Computed values

PBE0-D3(BJ) on r2SCAN+rVV10 geometries predicts that the reaction As-Se + H2 → As-H + H-Se of one molecule with one As-Se bond in amorphous As2Se3 (mean over 3 typical bonds) (remark: the same calculation in r2SCAN+rVV10 missed its lab check on reaction energies; a learned potential made the glass; many such bonds gave no path; at some sites the attacked bond doesn't fully break) has a ΔE_rxn (vs. free molecule + empty glass, negative = favourable) of 0.50 eV. optB88-vdW//rev-vdW-DF2 gives surface decomposition of Al(C2H5)F2* to Al(C2H5)F* + F* on the Al termination of Ni2Al3(10-11) (remark: this method puts whole depositions too far uphill) a ΔE_rxn (species adsorbed separately) of 0.43 eV. rev-vdW-DF2 gives cleavage of Al(C2H5)Br2* into Al(C2H5)Br* + Br* on a D0₂₃ ZrAl3(110) slab terminated by Al (remark: this method puts whole depositions too far uphill) a ΔE_rxn (species adsorbed separately) of -0.08 eV. PBE0-D3(BJ) on r2SCAN+rVV10 geometries gives the reaction Mg-O + HF → Mg-F + H-O of one molecule with one Mg-O bond in amorphous MgAl2O4 (at one 2.32 Å bond picked as typical, with the attacked Mg bonded to 6 O, and the leaving O to 2 Al and 2 Mg at angles of 84°, 91° and 134° to the bond) (remark: the same calculation in r2SCAN+rVV10 missed its lab check on reaction energies; a learned potential made the glass; other bonds change too; the search is unsure in glasses with a metal; the molecule falls apart with no barrier) a ΔE_rxn (vs. free molecule + empty glass, negative = favourable) of -0.69 eV. optB88-vdW//rev-vdW-DF2 gives the reaction MoO2I* → MoOI* + O* on Mo/Si-terminated tetragonal MoSi2(110) (remark: this method puts whole depositions too far uphill) a ΔE_rxn (species adsorbed separately) of -0.08 eV. HSE06-D3(BJ)//r2SCAN+rVV10 predicts that the etch step (*N)SiF3 + COF2(g) → *N(COF) + SiF4(g) (COF2 breaking the last Si-N back bond; once the site has reacted with 2 HF; the site also has a dative bond) on NH2/NH-terminated β-Si3N4(0001) (6.0 NH2/nm², 6.0 NH/nm²) (1.50 nm² surface cell) (remark: not checked against measurements; other bonds change too; the reference surface relaxed to a lower form) has a relative energy of the separated products (separated reactants = 0) of -0.89 eV. optB88-vdW//rev-vdW-DF2 gives the reaction Cu(P(CH3)3)(acac)* → Cu(P(CH3)3)* + acac* on Al/Cu-terminated θ-CuAl2(101) (acac: acetylacetonate) (remark: this method puts whole depositions too far uphill) a ΔE_rxn (species adsorbed separately) of -1.04 eV. r2SCAN+rVV10//rev-vdW-DF2 gives the CCCC(C)O* → CCCCC* + O* step on the (001) face of Al/Cu-terminated η2-CuAl, indexed with b < c < a (remark: not checked against measurements; the surface itself rearranges) a ΔE_rxn (species adsorbed separately) of -0.49 eV. ωB97M-V//r2SCAN+rVV10 predicts that the etch step (*C)2(*CH)CH + F2(g) → (*C)2CHF + *CHF (F2 breaking the C-C dimer bond) on H-terminated diamond(100)-(2×1) with one H per dimer atom (1.01 nm² surface cell) (remark: not checked against measurements) has a ΔE_rxn (separated reactants → product) of -2.32 eV and a ΔE (separated reactants → product, best site) of -2.86 eV. PBE0-D3(BJ) on r2SCAN+rVV10 geometries gives the reaction Si-O + NH3 → Si-NH2 + H-O of one molecule with one Si-O bond in amorphous Hf2Si2O5N2 (at one 1.59 Å bond picked as typical, with the attacked Si bonded to 4 O, and the leaving O to 1 Si and 1 Hf at an angle of 129° to the bond) (remark: the same calculation in r2SCAN+rVV10 missed its lab check on reaction energies; a learned potential made the glass; other bonds change too; the search is unsure in glasses with a metal) a ΔE_rxn (vs. free molecule + empty glass, negative = favourable) of 0.50 eV. RPBE//rev-vdW-DF2 gives the PF(a) → F(a) + P(a) dissociation step on the Al-terminated NiAl(100) facet (remark: not checked against measurements) a ΔE_rxn (species adsorbed separately) of -1.83 eV. rev-vdW-DF2 on r2SCAN+rVV10 geometries gives the reaction Si-O + HBr → Si-Br + H-O of one molecule with one Si-O bond in organosilicate glass (SiCOH) with one methyl group to three Si (modelled as Si30C10O55H30) (at one 1.63 Å bond picked as typical, with the attacked Si bonded to 3 O and 1 C, and the leaving O to 2 Si at an angle of 144° to the bond) (remark: the same calculation in r2SCAN+rVV10 missed its lab check on reaction energies; the glass is a bond-switching model; the attacked bond doesn't fully break) a ΔE_rxn (vs. free molecule + empty glass, negative = favourable) of 1.12 eV. rev-vdW-DF2//r2SCAN+rVV10 gives the reaction F* + SiF3* → SiF4 (ligand's removal by a reducing agent's fragment; following SiF4 → SiF3* + F*; the grafted Si is bonded to one Al of the surface) on bare Al(111) facet (1.10 nm² surface cell) (remark: not checked against measurements; other bonds change too; the reference surface isn't in its lowest form) an energy change of reaction, final state = separated products of 0.24 eV, a reaction energy with products still adsorbed of 0.00 eV and an energy needed to release the adsorbed product into the gas phase of 0.24 eV. rev-vdW-DF2 predicts that breakdown of W(CH3)(CH) already adsorbed on tungsten (110) into W(CH)* and CH3* (remark: this method puts whole depositions too far uphill) has a ΔE_rxn (species adsorbed separately) of 0.14 eV. r2SCAN+rVV10 predicts that the reaction Al-N + HCl → Al-Cl + H-N of one molecule with one Al-N bond in vitreous Al3O3N (at one 1.97 Å bond picked for a low transition state and for a low product, with the attacked Al bonded to 2 O and 2 N, and the leaving N to 4 Al at angles of 106°, 113° and 117° to the bond) (remark: this method missed its lab check on reaction energies; a learned potential made the glass; other bonds change too; the search is unsure in glasses with a metal; the molecule falls apart with no barrier; includes a lasting rearrangement of the glass) has a ΔE_rxn (vs. free molecule + empty glass, negative = favourable) of -0.12 eV. optB88-vdW//rev-vdW-DF2 gives the reaction HCHO* → CH2* + O* on Ru(0001) precovered with 2.9 tmm per nm² (1.02 nm² cell, tmm: trimethylenemethane) (remark: not checked against measurements) a ΔE_rxn (species adsorbed separately) of -0.85 eV. r2SCAN on r2SCAN+rVV10 geometries predicts that the reaction Si-O + H2 → Si-H + H-O of one molecule with one Si-O bond in vitreous Zn2SiO4 (Si–O scission at a site chosen as representative, 1.68 Å bond, target Si bound to 4 O, leaving-group O shared by 1 Si and 3 Zn at 87°, 108° and 108° to the cleaved bond) (remark: the same calculation in r2SCAN+rVV10 missed its lab check on reaction energies; a learned potential made the glass; other bonds change too; the search is unsure in glasses with a metal; reducing the cations instead may be far more favourable) has a ΔE_rxn (vs. free molecule + empty glass, negative = favourable) of 1.30 eV. RPBE//rev-vdW-DF2 predicts that breakdown of CCCH(O)O already adsorbed on iridium (100) into HCOO* and C2* (remark: not checked against measurements) has a ΔE_rxn (species adsorbed separately) of -1.10 eV. HSE06-D3(BJ)//r2SCAN+rVV10 with a ωB97M-V cluster correction gives the reaction O-SiH(NMe2)2* + OH → O-SiH(NMe2)(NMeCH2)* + H2O (hydrogen abstraction by a radical; following O-H* + SiH(NMe2)3 → O-SiH(NMe2)2* + HNMe2; the grafted Si is bonded to one O of the surface) on OH-terminated α-cristobalite SiO2(101) with 4.9 OH nm⁻² as single silanols (1.63 nm² supercell) (remark: not checked against measurements) a ΔE from infinitely separated reactants to infinitely separated products of -1.10 eV, an energy of the adsorbed products relative to the separated reactants, prior to desorption of -1.80 eV and an energy change on desorption of the product molecule (adsorbed → gas) of 0.70 eV. RPBE//rev-vdW-DF2 predicts that H loss from Si2H6* to form SiH3SiH2* and H* on the Si-terminated (112) facet of tetragonal-phase WSi2 already carrying 9.6 Si adatoms per nm² (surface cell area 1.24 nm²) (remark: not checked against measurements; the surface itself rearranges) has a ΔE_rxn (species adsorbed separately) of -0.90 eV. rev-vdW-DF2 gives the reaction Rh(cyclo[CH2CH2CHCHCH2CHCHCH])(acac)* → Rh(acac)* + cyclo[CH2CH2CHCHCH2CHCHCH]* on Rh(100) (acac: acetylacetonate) (remark: this method puts whole depositions too far uphill) a ΔE_rxn (species adsorbed separately) of -0.28 eV. r2SCAN+rVV10 gives the reaction Ga-O + HBr → Ga-Br + H-O of one molecule with one Ga-O bond in amorphous InGaZnO4 (at one 2 Å bond picked for a low transition state, with the attacked Ga bonded to 5 O, and the leaving O to 2 Ga and 2 In at angles of 93°, 100° and 121° to the bond) (remark: this method missed its lab check on reaction energies; a learned potential made the glass; other bonds change too; the search is unsure in glasses with a metal; the molecule falls apart with no barrier; the attacked bond doesn't fully break; includes a lasting rearrangement of the glass) a ΔE_rxn (vs. free molecule + empty glass, negative = favourable) of -0.67 eV. HSE06-D3(BJ)//r2SCAN+rVV10 predicts that the reaction Si2H5* → SiH2* + SiH3* (decomposition of an adsorbed fragment; the group's SiH3 moves to a surface Ge atom that is three or more bonds from its site, and its Si atom bonds to a surface Ge atom that is two bonds from its site) at the two atoms of one dimer (Ge-Si2H5 and Ge-H) on otherwise clean Si(001)-(2×1) with a Ge top layer (2.36 nm² surface cell) (remark: not checked against measurements; a state with two lone dangling bonds may have a lower, spin-polarized form; the reference surface relaxed to a lower form) has a ΔrE of 0.30 eV. r2SCAN+rVV10 predicts that the reaction Cl* + H* → HCl(g) (recombinative desorption) at two top atoms that face each other across a trough (Ge-Cl and Ge-H) on Ge(110) surface with all other surface sites capped by H (1.36 nm² surface cell) (remark: not checked against measurements) has an energy change of reaction, final state = separated products of 2.39 eV. optB88-vdW//rev-vdW-DF2 predicts that the reaction Ti(CH3NCH2)(N(CH3)2)Cl2* → Ti(N(CH3)2)Cl2* + CH3NCH2* on Si/Ti-terminated Ti5Si3(0001) (remark: this method puts whole depositions too far uphill; the program warned about an electronic state) has a ΔE_rxn (species adsorbed separately) of -0.98 eV. r2SCAN on r2SCAN+rVV10 geometries predicts that the reaction Ga-O + HF → Ga-F + H-O of one molecule with one Ga-O bond in vitreous Ga2O3 (lowest obtained in a survey of bonds of the same type) (remark: the same calculation in r2SCAN+rVV10 missed its lab check on reaction energies; a learned potential made the glass; the search is unsure in glasses with a metal; the attacked bond doesn't fully break) has a ΔE_rxn (vs. free molecule + empty glass, negative = favourable) of -1.67 eV. RPBE//rev-vdW-DF2 predicts that hydrogen loss from adsorbed CH3OH (CH3OH* → CH3O* + H*) on the Si/Ti-terminated C54-TiSi2(131) slab with bulk axes a < b < c (remark: not checked against measurements) has a ΔE_rxn (species adsorbed separately) of -0.70 eV. r2SCAN+rVV10//rev-vdW-DF2 gives the reaction Ta((CH3)3CN)(N(CH3)2)3(NH3)* → Ta((CH3)3CN)(N(CH3)2)2(NH3)* + N(CH3)2* on N-terminated ε-TaN(10-11) (remark: this method puts whole depositions too far uphill; a pose with a barely broken bond is lower) a ΔE_rxn (species adsorbed separately) of -2.33 eV. RPBE//rev-vdW-DF2 gives the reaction Ti(N(CH3)2)3(Cp)* → Ti(cyclo[CCHCHCHCH])(N(CH3)2)3* + H* on N/Ti-terminated TiN(100) (remark: this method puts whole depositions too far uphill) a ΔE_rxn (species adsorbed separately) of -0.51 eV. rev-vdW-DF2//r2SCAN+rVV10 gives the etch step (*Si)(*SiH)2SiH + H2O2(g) → (*SiH)2SiH(OH) + *Si(OH) (H2O2 breaking the Si-Si back bond) on Si(110), with one H on each top Si atom (1.25 nm² cell) (remark: not checked against measurements) a ΔE (separated reactants → product) of -4.16 eV. r2SCAN+rVV10 gives the ligand transfer O* + SiF4 → O-SiF3* + F*, which hands F to a top Mg atom (originally bonded to 5 O) on bare (100) facet of MgO (1.41 nm² surface cell) (remark: not checked against measurements; a halogen has also taken the site of a surface O) a ΔE (separated reactants → product, best site) of -1.51 eV. PBE0-D3(BJ) on r2SCAN+rVV10 geometries predicts that the reaction Si-N + HBr → Si-Br + H-N of one molecule with one Si-N bond in amorphous SiBCN with 8% H (modelled as Si28B24N54C8H10) (at one 1.78 Å bond picked for a low transition state, with the attacked Si bonded to 3 N and 1 C, and the leaving N to 3 Si at angles of 107° and 119° to the bond) (remark: the same calculation in r2SCAN+rVV10 missed its lab check on reaction energies; the glass is a bond-switching model; other bonds change too; this glass's gap and easiest reactions may be those of defects; the molecule splits at another bond first; the attacked bond doesn't fully break) has a ΔE_rxn (vs. free molecule + empty glass, negative = favourable) of -0.88 eV.